| formula | space group | case | functional | remark | result |
|---|---|---|---|---|---|
| tetragonal YTa₂Rh₃ | P4/mmm, no. 123 | - | BEEF-vdW | - | electronic DOS in a window of about ±0.2 eV centered on the Fermi energy 1.070 states/eV per atom |
| monoclinic Mg₂RhAlIn₂ | C2/m, no. 12 | - | hybrid DFT (HSE06) | - | computed energy gap 0.0 eV |
| Pb2CdS3 | Cmcm | - | TASK | - | directionally averaged hole effective mass (harmonic mean) 0.408 m_0 |
| orthorhombic Na₂AgCl₃ | Immm, no. 71 | - | DFT-PBEsol | - | static k value 8 |
| trigonal ordered Ba₀.₅Sr₀.₅ZnIn | P-3m1, no. 164 | - | DFT-PBEsol | without LO-TO splitting | highest optical phonon frequency at Γ 152 1/cm |
| monoclinic AgRbBi₂S₄ | C2, no. 5 | - | AM05 | - | formation enthalpy -0.5 eV per atom |
| monoclinic ordered Hf₀.₅Ti₀.₅Se₂ | P2/m, no. 10 | under an applied pressure of 1 GPa | DFT (LDA) | - | electronic DOS in a window of about ±0.2 eV centered on the Fermi energy 0.245 states/eV per atom |
| tetragonal ordered Cd₀.₅Mg₀.₅S | P4/mmm, no. 123 | - | hybrid DFT (HSE06) | - | computed energy gap 1.2 eV |
| Ca3SrTaNbO9 | P3m1 | - | MACE-MPA-0 (machine-learned potential) | - | maximum zone-centre phonon frequency ω_max of the modelled cell 859.5 1/cm |
| tetragonal TaPd | P4/mmm, no. 123 | - | PBEsol+DMFT | - | largest long-lived d-shell local moment in the paramagnetic state 0.019 Bohr magnetons; largest unscreened (instantaneous) d-shell local moment 0.825 Bohr magnetons; quasiparticle mass enhancement factor m*/mb 1.012 |
| orthorhombic ordered Sn₀.₅Si₀.₅PbO₄ | Immm, no. 71 | - | PET-OMAD-S (machine-learned potential) | - | frequency of the lowest Γ-point optical mode (negative values denote imaginary frequencies) 47.59 1/cm |
| orthorhombic ordered CsLi₂As₀.₅Sb₀.₅ | Pmm2, no. 25 | - | hybrid DFT (HSE06) | - | formation enthalpy -0.7 eV per atom |
| Rb2LaBiTe4 | P2/m | - | hybrid DFT (HSE06) | - | formation enthalpy -1.2 eV per atom |
| rhombohedral ordered Cd₀.₇₅Hg₀.₂₅S₀.₅Se₀.₅ | R3m, no. 160 | under biaxial strain of +3% in the (10-10) plane | DFT-PBEsol | - | frequency of the lowest Γ-point optical mode (negative values denote imaginary frequencies) 24.69 1/cm |
| monoclinic Li₂InRhO₄ | P2/m, no. 10 | - | r²SCAN+D3(BJ)-ATM | - | directionally averaged hole effective mass (harmonic mean) 2.154 m_0 |
| orthorhombic CaPdAg | Imma, no. 74 | - | DFT (r2SCAN) | - | formation enthalpy -0.5 eV per atom |